r²SCAN+rVV10 run on C11H11ClO3 (No. 4) finished: nearest neighbours (C–H) = 1.08 Å, nearest neighbours (C–O) = 1.21 Å, nearest neighbours (C–C) = 1.34 Å, nearest neighbours (C–Cl) = 1.72 Å
r2SCAN run on MgCuAu2 (No. 123) finished: energy of formation = -0.33 eV/atom
r2SCAN run on Li2TlPuO6 (No. 146) finished: largest spin moment within a sphere = 1.19 μB
r²SCAN+rVV10 run on InGa2Se4 (No. 111) finished: quadrupole coupling size (Ga) = 3.77 MHz, highest NQR line (Ga) = 2.00 MHz, field gradient Vzz (Se) = -21.9 ×10²¹ V/m², field gradient's asymmetry (Se) = 0.19
r2SCAN run on Y2Ni2Sn (P4/mbm) finished: absorption of a small sphere in water (400 to 700 nm) = 17 μm²/μm³, absorption of a small sphere in water (700 to 1350 nm) = 5.3 μm²/μm³
r2SCAN run on La8Pd4O21 (No. 185) finished: electrons per atom (filled shells, La 5d) = 1.1, band centre from the Fermi level (filled shells, La 5d) = -2.57 eV, electrons per atom (filled shells, La 4f) = 0.2, band centre from the Fermi level (filled shells, La 4f) = -1.63 eV, electrons per atom (filled shells, Pd 4d) = 7.8, band centre from the Fermi level (filled shells, Pd 4d) = -3.82 eV
r2SCAN run on Pd2ZrGa (No. 225) finished: energy of formation = -0.75 eV/atom
r2SCAN run on Y2FeIr4Si3 (No. 115) finished: states at Fermi level with spin-orbit coupling = 0.48 per eV per atom, cohesive energy with spin-orbit coupling = 6.24 eV/atom
r2SCAN run on ordered Hf0.2Zr0.8Co (No. 123) finished: log moment slope with log volume = 1.66, hydrostatic bulk modulus = 136 GPa
r²SCAN+U+rVV10 run on TlMnBr4 (No. 2) finished: calculated band gap = 0.29 eV
r2SCAN run on Na4WO2N2 (P-1) finished: mean Bader charge (Na) = 0.86 e, mean Bader charge (W) = 2.49 e, mean Bader charge (O) = -1.34 e, mean Bader charge (N) = -1.62 e
r2SCAN run on Sr2Au3 (No. 71) finished: reflectance (450 nm) = 44 %, reflectance (550 nm) = 52 %, reflectance (633 nm) = 56 %, reflectance (650 nm) = 57 %
r2SCAN run on NaLu(CO3)2 (No. 15) finished: electrons per atom (filled shells, Lu 5d) = 1.2, band centre from the valence band top (filled shells, Lu 5d) = -4.20 eV, electrons per atom (filled shells, Lu 4f) = 14, band centre from the valence band top (filled shells, Lu 4f) = -2.06 eV, electrons per atom (filled shells, C 2p) = 1.4, band centre from the valence band top (filled shells, C 2p) = -5.96 eV
r2SCAN run on NdNpO4 (No. 166) (remark: 4f levels left out) finished: energy above hull = 0.0 meV/atom, density = 9.14 g/cm³, net moment without 4f moments = 2 μB per formula unit
r2SCAN run on Sc5Ga (No. 65) (remark: metallic, and in good metals electrons carry most of the heat) finished: bulk over shear modulus = 1.53, longitudinal sound speed = 5.70 km/s, transverse sound speed = 3.37 km/s, mean sound speed = 3.73 km/s, Debye temperature = 394 K, minimum lattice thermal conductivity = 0.87 W/(m K)
r²SCAN+rVV10 run on Y3Ag4AlS8 (No. 12) finished: elastic constant (C11) = 133 GPa, elastic constant (C12) = 47.5 GPa, elastic constant (C13) = 58.7 GPa, elastic constant (C22) = 123 GPa, elastic constant (C23) = 44.5 GPa, elastic constant (C33) = 90.1 GPa